| formula | space group | case | method | remark | hole-capture cross section of the -2 charge state at room temperature, direct multiphonon process [cm²] | hole-capture cross section of the -2 charge state at 150 K, direct multiphonon process [cm²] | hole-capture cross section of the -2 charge state at 450 K, direct multiphonon process [cm²] | direct multiphonon rate coefficient for hole capture at room temperature into the defect with initial charge q = -2 [cm³/s] | local Arrhenius activation energy of the cross-section for capturing a hole at charge -2, near 300 K [eV] |
|---|---|---|---|---|---|---|---|---|---|
| monoclinic HfO2 | P21/c | vacancy of Hf, net spin 1 μB at charge -1 and 0 μB at charge -2, in a metastable form at charge -2 | HSE06 + one-dimensional multiphonon theory | one charge is never the lowest (negative U); one vibration describes it poorly; the host also self-traps holes; from an extrapolated curve; near or past the s-wave limit, so it only shows fast capture; such values missed their lab check badly, and real capture can be far faster | 1.2e-14 | 1.2e-14 | 1.5e-14 | 8.2e-08 | 0.01 |